Computed values

We ran r²SCAN on a neutral Rh vacancy in ScRh2NiB in P4/mmm (30-atom cell) and found that its DOS within ~0.4 eV of EF is 0.241 states/eV per atom.

When hexagonal Hf₄C₂AsS in P-6m2 is calculated with HSE, the DOS within ~0.2 eV of EF is 0.282 states/eV per atom.

We ran HSE on tetragonal NiCsC₂N₂Br in I4/mmm and found that its theoretical band gap is 2.76 eV.

We ran DD-r2SCANH on Hg2Mo2O7 in P-1 and found that its theoretical largest Eg near the Fermi energy is 3.979 eV and its theoretical electronic gap between occupied and empty levels is 3.979 eV.

When Sc substituting for Zr in ZrSnS4 in P21 (1 in 4) is calculated with SG4, the energy of substitution is 0.69 eV.

When the orthorhombic Sr₃SeTe₂(0 1 0) surface in Immm (13.0 Å film) is calculated with GGA-PBEsol, the surface formation energy is 0.33 J/m^2.

When a neutral vacancy on the O sublattice in rhombohedral ZrSnO₃ in R-3 (40-atom cell, from the pure elements) is calculated with optB86b-vdW (remark: doubtful: it includes the strain energy of another functional's geometry), the ΔEf is 5.72 eV.

We ran SOGGA on a S-on-As substitution (next to 3 Au and 6 Ca) in trigonal AuCaAs in P31m (1 in 9) and found that its energy of substitution is -0.36 eV.

We ran r²SCAN on the hexagonal GaNiHf(10-10) surface in P-62m (5.9 Å film) and found that its surface formation energy is 2.42 J/m^2.

We ran rev-vdW-DF2 on the (10-10) surface of D019 Ti3Sn in P63/mmc (15.2 Å film) (remark: doubtful: it includes the strain energy of another functional's geometry) and found that its surface formation energy is 1.74 J/m^2.

We ran HSE on cubic CoMn₃ in Fm-3m and found that its net spin moment is 3.28 Bohr magnetons per atom.

We ran MS-B86bl on a neutral Mo-on-Bi antisite in MoBiF6 in R-3 (32-atom cell, from the pure elements) (remark: doubtful: it includes the strain energy of another functional's geometry) and found that its ΔEf is 0.32 eV.

We ran GGA-PBEsol on a neutral Pt-on-Sb antisite in Hf2FePtSb2 in I-42d (24-atom cell, from the pure elements) (remark: doubtful) and found that its ΔEf is 2.18 eV.

We ran GAM on trigonal Al₃MnSc₃Si₂ in P31m (remark: not the ground state) and found that its DOS within ~0.4 eV of EF is 0.578 states/eV per atom, its spin polarisation near the Fermi level is -30.90 % and its largest local magnetic moment (spin contribution) is 3.035 μ_B.

When trigonal OsRuSrO₆ in P312 is calculated with OFR2 (remark: doubtful: the run may have ended in a false, metastable or unconverged electronic or spin state), the largest local magnetic moment (spin contribution) is 0.000 μ_B.

We ran r²SCAN on a P-on-N substitution (site 1 of 2) in monoclinic Ti₈N₃O in C2/m (1 in 9) and found that its DOS within ~0.4 eV of EF is 0.639 states/eV per atom.

When the monoclinic Pd₄PtTa₂(1 0 0) surface in C2/m (8.9 Å film) is calculated with r2SCAN+rVV10+SOC, the DOS within ~0.2 eV of EF is 0.631 states/eV per atom.

When the (11-20) surface of NbMoRuC in P-6m2 (6.0 Å film) is calculated with vdW-DF3-opt1 (remark: doubtful: it includes the strain energy of another functional's geometry), the surface formation energy is 2.93 J/m^2.

When the (110) surface of LaCu2F6 in C2/m (7.4 Å film) is calculated with HISS (remark: doubtful: this k-mesh is coarse for a metal), the IP is 5.82 eV.

When Pb substituting for In in ScIn2Hf4N7 in C2/m (1 in 4) is calculated with r²SCAN, the cell length a is 14.19 angstrom, the lattice constant b is 3.238 angstrom, the length of lattice vector c is 8.030 angstrom, the average bond length at the dopant site (6 nearest neighbors) is 2.501 angstrom and the ΔV_atom/V_atom is 2.994 %.

We ran HSE06+D3(BJ) on an atomically thin sheet of monoclinic HfSSe in C2/m (3 layers) and found that its IP is 6.38 eV.

When CdHgO2 in R-3m is calculated with HSE, the theoretical smallest direct gap is 1.910 eV.

We ran HSE12s on a (110) film of Ta4WRu (about 9 Å thick, with Fe for the outermost Ru) and found that its WF is 4.70 eV.

We ran HSE on the (110) surface of beta-Co2As2O7 in C2/m (5.0 Å film) and found that its surface formation energy is 0.45 J/m^2.

We ran rSCAN on a P-on-N substitution (next to 5 Ti and 1 Zr) in tetragonal ordered Zr₀.₂Ti₀.₈N in I4/m (1 in 15) and found that its DOS within ~0.4 eV of EF is 0.423 states/eV per atom.

We ran GAM on a Li-on-Ga substitution (site 1 of 2) in monoclinic Ga₂S₃ (1 in 24) (remark: doubtful: the moment doesn't fit the electron count, so bands are partly filled on this k-mesh) and found that its net spin magnetization integrated over the cell is 1.474 μ_B and its largest local magnetic moment (spin contribution) is 0.417 μ_B.

We ran HSE12s on hexagonal Mn₅Si in P-62m and found that its theoretical band gap is 0.00 eV.

When the low-cristobalite BeF₂(0 0 1) surface (9.9 Å film) is calculated with HSE12, the theoretical smallest direct gap is 9.612 eV.

We ran HISS on the orthorhombic Ni₂La₃Ge₂(1 0 0) surface in Immm (8.5 Å film) and found that its WF is 3.09 eV.

When the trigonal Ga₂Zn₂YSr(11-20) surface in P-3m1 (8.9 Å film) is calculated with r2SCAN+SOC, the DOS within ~0.2 eV of EF is 0.570 states/eV per atom.

We ran DFT-LDA on the tetragonal ordered Ga₀.₈Al₀.₂Sb(1 0 0) surface in I-4m2 (4.3 Å film) and found that its EA is 4.11 eV.

We ran BEEF-vdW on the tetragonal RuTa₈(1 1 0) surface in I4/mmm (20.7 Å film) and found that its DOS within ~0.2 eV of EF is 0.998 states/eV per atom.